First-principles data

With PBEsol, we obtain for W$_3$VS$_6$Se$_2$ [P3m1] a magnetic moment of 0.1 μB/atom.